Calculated properties

| Compound | Space group | Case | Functional | Remark | log₁₀ cv for 50% Br trapping at 100 °C (cv in vacancies per host atom) | log₁₀ cv for 50% Br trapping at 400 °C (cv in vacancies per host atom) | log₁₀ cv for 50% Br trapping at 800 °C (cv in vacancies per host atom) |
|---|---|---|---|---|---|---|---|
| titanium trialuminide | #139 | one Br atom captured by the Ti monovacancy | DFT-r2SCAN | not checked against measurements | -48.0 | -26.6 | -16.8 |